Simulation summary

With DFT (r2SCAN), we obtain for AlCoCuSe₄ in No. 91 an avg. Bader charge (Cu) of 0.48 e, an avg. Bader charge (Co) of 0.61 e, an avg. Bader charge (Al) of 2.22 e and an avg. Bader charge (Se) of -0.83 e.
With r2SCAN+rVV10 shifted to the HSE06 gap, we obtain for RaSrBiAt in R3m a n⊥c (λ = 589 nm) of 3.06 and a refractive index at 589 nm for light polarized along c of 3.16.
Calculations on Rb₂NaZn₂H₅C₄O₁₄ in No. 14 with r2SCAN+rVV10 yield a C 2p PDOS per atom integrated over occupied states of 1.4, a carbon 2p band centre (filled states only, valence band top at zero) of -6.06 eV, an O 2p PDOS per atom integrated over occupied states of 4.9 and an oxygen 2p band centre (filled states only, valence band top at zero) of -3.47 eV.
Calculations on Au₁₂Ag₃Cr in No. 123 with DFT (r2SCAN) yield an avg. Bader charge (Cr) of 1.02 e, an avg. Bader charge (Ag) of 0.29 e and an avg. Bader charge (Au) of -0.16 e.